- low-density amorphous structure of InGaZnO<sub>4</sub> at 5.53 grams per cubic centimetre, 24 Ga atoms, melt-quench model no. 3, without defects: LAK on r²SCAN geometries (remark: such values missed their lab check; a learned potential made the glass) overall mean magnitude of the ⁷¹Ga NMR quadrupolar coupling C_Q 16.0 MHz, average magnitude of C_Q(⁷¹Ga) for the 19 Ga atoms bonded to 4 O 16.4 MHz, average magnitude of C_Q(⁷¹Ga) for the 5 Ga atoms bonded to 5 O 14.7 MHz